Calculated properties

crystal, symmetry, system, functional, remark, result
Sc7Zr11HgB34Bi, #156, -, r²SCAN, -, area-weighted mean surface energy from the Wulff construction 0.76 J m⁻²; largest {hkl} Wulff area fraction 83 %; flatness of the crystal's equilibrium form 9.56; equilibrium crystal shape (ECS) elongation 1
La3Co4Si4Cl, #119, -, r²SCAN, -, area-weighted mean surface energy from the Wulff construction 0.87 J m⁻²; largest {hkl} Wulff area fraction 53 %; flatness of the crystal's equilibrium form 2.76; equilibrium crystal shape (ECS) elongation 1; sphericity (Wulff construction) 0.79; E_form (5 nm NP) -0.736 eV/atom
NaLi5Co8Al10, P4mm, -, r²SCAN, -, area-weighted mean surface energy from the Wulff construction 0.54 J m⁻²; largest {hkl} Wulff area fraction 76 %; flatness of the crystal's equilibrium form 5.96; equilibrium crystal shape (ECS) elongation 1; sphericity (Wulff construction) 0.57; E_form (5 nm NP) -0.255 eV/atom
Mg4UON4, #87, face: (0 0 1), r²SCAN, -, area-weighted mean surface energy from the Wulff construction 1.15 J m⁻²; largest {hkl} Wulff area fraction 49 %; flatness of the crystal's equilibrium form 1.61; equilibrium crystal shape (ECS) elongation 1; sphericity (Wulff construction) 0.80; E_form (5 nm NP) -1.451 eV/atom
Ni4O(OH)4F2, #127, -, r2SCAN+U, -, area-weighted mean surface energy from the Wulff construction 0.39 J m⁻²; largest {hkl} Wulff area fraction 65 %; flatness of the crystal's equilibrium form 1; equilibrium crystal shape (ECS) elongation 2.32; E_form (5 nm NP) -1.345 eV/atom
aluminum nitride, #216, -, r²SCAN, -, area-weighted mean surface energy from the Wulff construction 2.52 J m⁻²; largest {hkl} Wulff area fraction 100 %; flatness of the crystal's equilibrium form 1; equilibrium crystal shape (ECS) elongation 1; sphericity (Wulff construction) 0.90; E_form (5 nm NP) -1.389 eV/atom
CaTi4Sn3O12, #59, -, r²SCAN, -, area-weighted mean surface energy from the Wulff construction 0.72 J m⁻²; largest {hkl} Wulff area fraction 37 %; flatness of the crystal's equilibrium form 1.12; equilibrium crystal shape (ECS) elongation 1.19; sphericity (Wulff construction) 0.87; E_form (5 nm NP) -2.621 eV/atom
cadmium tin arsenide, #156, -, r2SCAN+rVV10, with most of the surface rearranged, area-weighted mean surface energy from the Wulff construction 0.51 J m⁻²; largest {hkl} Wulff area fraction 26 %; flatness of the crystal's equilibrium form 1.03; equilibrium crystal shape (ECS) elongation 1; sphericity (Wulff construction) 0.93; E_form (5 nm NP) 0.017 eV/atom
Sc3SbTe, #129, -, r²SCAN, -, area-weighted mean surface energy from the Wulff construction 0.48 J m⁻²; largest {hkl} Wulff area fraction 57 %; flatness of the crystal's equilibrium form 2.84; equilibrium crystal shape (ECS) elongation 1; sphericity (Wulff construction) 0.74; E_form (5 nm NP) -0.941 eV/atom